{"formula": "Mg2TaPt9 intermetallic", "sg": "P4/mmm, No. 123", "xc": "DFT-r2SCAN", "states at the Fermi level [per eV per atom]": 0.73}
{"formula": "Ca3Cu4Zn2 intermetallic", "sg": "C2/m, No. 12", "xc": "DFT-r2SCAN", "states at the Fermi level [per eV per atom]": 0.48}
{"formula": "La2NiPt4Si3", "sg": "P-4m2", "xc": "DFT-r2SCAN", "states at the Fermi level [per eV per atom]": 0.69}
{"formula": "strontium nickel antimonide (SrNiSb)", "sg": "C2/m, No. 12", "xc": "r2SCAN+rVV10", "states at the Fermi level [per eV per atom]": 0.66}